First-principles data

- a-In-Zn-O (cation ratio In:Zn = 5:1), O atom (bonded to 3 In; 2.32 Å from the defect) at an O vacancy (charge +2; the missing O was bonded to 4 In; nearest metals In at 2.1 Å, In at 2.2 Å, In at 2.4 Å, In at 2.8 Å and In at 3.6 Å): r2SCAN (remark: such values missed their lab check; a learned potential made the glass) quadrupole coupling C_Q of ¹⁷O 5.79 MHz, field-gradient asymmetry η 0.33
- InGaZnO₄ in the amorphous phase, O atom (bonded to 1 In, 1 Ga and 1 Zn; 3.53 Å from the defect) at interstitial H (charge -1; as H on metal; nearest metals Zn at 1.6 Å, Zn at 1.8 Å, In at 2.7 Å, In at 2.7 Å and Zn at 3.2 Å): HSE06 on r²SCAN geometries (remark: such values missed their lab check; a learned potential made the glass; usually not the lowest form at this charge; includes a lasting rearrangement of the glass; the sign means little, as η is near 1) quadrupole coupling C_Q of ¹⁷O 4.25 MHz